r2SCAN meta-GGA gives Sn2InPd12 [I4/m] (lattice parameters set to Ag12InSn2 values) an average nearest-neighbor distance of 2.939 Å and a Pd-site bond length averaged over the 12 nearest neighbours of 2.963 Å.
r2SCAN meta-GGA gives Ba3Zn2Pb2Ge2 [Cm] (on the lattice of Ba3Zn2Sn2Pb2) an average nearest-neighbor distance of 2.952 Å and a Ge-site bond length averaged over the 3 nearest neighbours of 2.770 Å.